Computed values

DFT (r2SCAN) gives a single O vacancy in the near-interface region of an amorphous SiO₂/(2̄01)-oriented β-Ga₂O₃ structure (6.1 Å into β-Ga₂O₃ from interface 1, site bonded to 4 Ga) (remark: one site in one model; not converged with the cell's size; the same calculation in HSE06 missed its lab check) an effective correlation energy U (charge +1) of -0.90 eV.
HISS predicts that interstitial H near the HfO₂–InAs(001) interface (In-terminated InAs) (7.1 Å into the InAs from interface 2, the lower cation-terminated (001) face of InAs against HfO2, bonded to 1 As at charge +1, bonded to 1 In at charge -1) (remark: one site in one model; its depth differs with its charge; the same calculation in HSE06 missed its lab check) has an effective correlation energy U (charge 0) of -1.05 eV.
hybrid DFT (HSE06) predicts that interstitial C near the interface of SiO2 on 4H-SiC(11-20) (0.7 Å into the 4H-SiC from interface 2, bonded to 1 C + 3 Si at charge +2, bonded to 1 C + 3 Si at charge -2) (remark: one site in one model; includes a wider rearrangement of the stack; the defect moves or rebonds away from this site; not converged with the cell's size; this method missed its lab check) has an effective correlation energy U (charge -1) of -0.87 eV.
DFT (r2SCAN) gives N_O near the interface of the SiO₂-capped polar faces of Al₀.₂₅Ga₀.₇₅N (N-face (0001̄) Al₀.₂₅Ga₀.₇₅N/a-SiO₂ interface 2, site 5.5 Å into the SiO₂, bonded to 2 Si) (remark: one site in one model; its depth differs with its charge; the same calculation in HSE06 missed its lab check) an effective correlation energy U (charge 0) of 0.48 eV.
HISS predicts that interstitial H near the interface of orthorhombic HfO2(100) on amorphous SiO2 (1.9 Å into the amorphous SiO2 from interface 1, bonded to 1 O at charge +1, bonded to 1 Si at charge -1) (remark: one site in one model; the H stays a proton, with its electrons on the stack's own atoms; its depth differs with its charge; the same calculation in HSE06 missed its lab check) has an effective correlation energy U (charge 0) of -3.26 eV.
TASK predicts that H_i near the interface of In₀.₅Ga₀.₅P grown pseudomorphically on GaAs(001) (d = 5.3 Å from interface 1 into In₀.₅Ga₀.₅P, 1 P bond(s) for q = +1, 1 Ga bond(s) for q = -1) (remark: one site in one model; its depth differs with its charge; the same calculation in HSE06 missed its lab check) has an effective correlation energy U (charge 0) of -0.91 eV.
HISS gives O_i in amorphous InGaZnO₄ (at a site where it rests at charge 0 as a peroxide ion, with O bonded to Ga at 2.00 Å, Zn at 2.28 Å, and O bonded to Ga at 1.93 Å, Zn at 2.14 Å, In at 2.43 Å) (remark: a learned potential made the glass; not checked against measurements, and a related check on crystals missed; a single hole may be bound too weakly; one site in one model) an effective correlation energy U of -0.53 eV.
TASK predicts that interstitial-type O defect near the boundary of non-crystalline ZrO₂ on non-crystalline Al₂O₃ (in amorphous Al₂O₃, 5.5 Å away from interface 1, relaxed coordination 2 × Al + 1 × O in charge state 0 and 4 × Al in charge state -2) (remark: one site in one model; includes a wider rearrangement of the stack; not converged with the cell's size; the same calculation in HSE06 missed its lab check) has an effective correlation energy U (charge -1) of 0.61 eV.
DFT (r2SCAN) predicts that N on O's site in amorphous In-Zn oxide (In:Zn = 1:2) (at an O site originally bonded to Zn at 1.94 Å, In at 2.17 Å, In at 2.17 Å, Zn at 2.32 Å) (remark: a learned potential made the glass; not checked against measurements, and a related check on crystals missed; a single hole may be bound too weakly; one site in one model; includes a lasting rearrangement of the glass) has an effective correlation energy U of 0.67 eV.
HISS predicts that a Si vacancy near the interface of SiO2 on relaxed Si0.75Ge0.25(001) (3.8 Å into the Si0.75Ge0.25 from interface 1, at a site bonded to 1 Ge + 3 Si) (remark: one site in one model; includes a wider rearrangement of the stack; the carrier is trapped on other atoms nearby; its rebonding leaves an atom further out short of a bond; the defect moves or rebonds away from this site; not converged with the cell's size; the same calculation in HSE06 missed its lab check) has an effective correlation energy U (charge -1) of -0.25 eV.
hybrid DFT (HSE06) predicts that a-La₂O₃/a-HfO₂ interface with a nearby oxygen vacancy (4.1 Å deep in the a-HfO₂ layer measured from interface 2, bonded to 3 Hf) (remark: one site in one model; a nearby site is lower; a lower state of another sort isn't counted; a lower structure may be missing; this method missed its lab check) has an effective correlation energy U (charge +1) of 0.29 eV.
hybrid DFT (HSE06) predicts that a Si vacancy near the interface of HfO2/SiO2 on Si(110) (0.8 Å into the Si from interface 1, the upper (110) face of Si against SiO2, at a site bonded to 1 O + 3 Si) (remark: one site in one model; includes a wider rearrangement of the stack; the carrier is trapped on other atoms nearby; this method missed its lab check) has an effective correlation energy U (charge 0) of 1.60 eV and an effective correlation energy U (charge -1) of 0.17 eV.